Calculated properties

| crystal | case | functional | remark | result |
|---|---|---|---|---|
| amorphous In$_{3}$GaZn$_{2}$O$_{8}$ capped with amorphous HfO$_{2}$ | O atom (bonded to 1 Zn at 1.95 Å and 2 Hf at 2.09 to 2.16 Å; 3.1 Å from the defect's centre; 0.2 Å into the amorphous HfO2 from the interface) at interstitial O (charge -2; 0.8 Å into the amorphous In3GaZn2O8 from the interface) in a stack | r2SCAN ΔSCF on HSE06 geometries | atoms' shifts narrowly missed their lab check; one small model of the interface; includes a wider rearrangement of the stack | defect-induced shift in the O 1s binding energy of the same atom -0.24 eV |
| monolayer MoS$_{2}$ capped with amorphous HfO$_{2}$ | O atom (bonded to 2 Hf at 1.91 to 1.97 Å with an angle of 122°; 2.3 Å from the defect's centre; 1.2 Å into the amorphous HfO2 from the interface) at an O vacancy (charge +2; 3.1 Å into the amorphous HfO2 from the interface) in a stack | r2SCAN ΔSCF on HSE06+D3(BJ) geometries | atoms' shifts narrowly missed their lab check; one small model of the interface | O 1s binding energy shift relative to the average inside the defect-free amorphous HfO$_{2}$ -0.03 eV |
| amorphous oxide of Ga and Zn in the atomic ratio 1:2 | O atom (neighbours Ga at 1.89 Å (which has 4 O), Zn at 1.91 Å (3 O), Zn at 2.08 Å (4 O), Zn at 2.11 Å (4 O); 2.95 Å from the defect) at an O vacancy holding one H (charge +1; as H on metal; the missing O was bonded to 1 Ga and 2 Zn; nearest metals Ga at 1.8 Å, Zn at 1.9 Å, Zn at 2.6 Å, Zn at 3.4 Å and Ga at 3.4 Å) | LAK ΔSCF on r2SCAN geometries | not checked against measurements; a learned potential made the glass; without the cell's charged background, about 0.2 eV higher per unit of positive charge | O 1s BE shift vs. mean O BE of the defect-free film 0.69 eV |
| amorphous oxide of In and Zn in the atomic ratio 1:5 | O atom (neighbours Zn at 1.90 Å (which has 4 O), Zn at 1.92 Å (4 O), Zn at 2.00 Å (3 O), Zn at 2.00 Å (4 O); 2.61 Å from the defect) at an O vacancy (charge 0; the missing O was bonded to 4 Zn; nearest metals Zn at 1.6 Å, Zn at 1.7 Å, Zn at 1.8 Å, Zn at 2.5 Å and In at 3.0 Å) | LAK ΔSCF on r2SCAN geometries | not checked against measurements; a learned potential made the glass; it may ionize in a larger cell | O 1s BE shift vs. mean O BE of the defect-free film 0.14 eV |
| Pt(111)/m-HfO$_{2}$(010)/Pt(111) MIM stack | O atom (bonded to 3 Hf at 1.98 to 2.17 Å; 3.7 Å from the defect's centre; 4.4 Å into the monoclinic HfO2(010) from the electrode's outer plane) at C on O's site (1.3 Å outside the electrode's outer plane) in a stack | r2SCAN ΔSCF | atoms' shifts narrowly missed their lab check; one small model of the interface; atoms move off their sites; the shift's zero is unsure by a few tenths of an eV | ΔE$_{B}$(O 1s) with respect to the mean E$_{B}$ 3 to 5.5 Å from the metal in monoclinic HfO$_{2}$(010) without the defect -0.03 eV |
| amorphous oxide of In and Zn in the atomic ratio 1:2 | O atom (neighbours Zn at 1.93 Å (which has 3 O), Zn at 2.01 Å (4 O), In at 2.18 Å (6 O), In at 2.20 Å (5 O); 2.59 Å from the defect) at an O vacancy (charge +2; the missing O was bonded to 3 In and 1 Zn; nearest metals In at 2.2 Å, Zn at 2.2 Å, In at 2.5 Å, In at 2.5 Å and Zn at 3.2 Å) | LAK ΔSCF on r2SCAN geometries | not checked against measurements; a learned potential made the glass; includes a lasting rearrangement of the glass; without the cell's charged background, about 0.2 eV higher per unit of positive charge | O 1s BE shift vs. mean O BE of the defect-free film 0.31 eV |
| amorphous oxide of In and Zn in the atomic ratio 2:1 | O atom (neighbours In at 2.07 Å (which has 5 O), In at 2.13 Å (5 O), In at 2.17 Å (5 O), In at 2.42 Å (6 O); 3.99 Å from the defect) at an O vacancy (charge +2; the missing O was bonded to 2 In and 1 Zn; nearest metals Zn at 1.5 Å, In at 2.1 Å, Zn at 2.7 Å, In at 2.9 Å and Zn at 3.1 Å) | LAK ΔSCF on r2SCAN geometries | not checked against measurements; a learned potential made the glass; without the cell's charged background, about 0.2 eV higher per unit of positive charge | O 1s BE shift vs. mean O BE of the defect-free film -0.21 eV |
| amorphous phase of In-Ga-Zn-O with 2:1:3 cation stoichiometry | O atom (neighbours Zn at 1.87 Å (which has 3 O), Zn at 1.98 Å (4 O), Zn at 2.04 Å (4 O), Zn at 2.07 Å (5 O); 2.93 Å from the defect) at an O vacancy (charge +2; the missing O was bonded to 2 Ga and 1 Zn; nearest metals Ga at 1.4 Å, Zn at 2.2 Å, Ga at 2.5 Å, Zn at 2.7 Å and Zn at 2.8 Å) | LAK ΔSCF on r2SCAN geometries | not checked against measurements; a learned potential made the glass; includes a lasting rearrangement of the glass; without the cell's charged background, about 0.2 eV higher per unit of positive charge | O 1s BE shift vs. mean O BE of the defect-free film 0.69 eV |